K2RhF6, slab cut parallel to the (10-10) plane, about 10 Å thick, with Rb for the outermost K by DFT-r2SCAN => largest spin moment on one atom 0.584 μB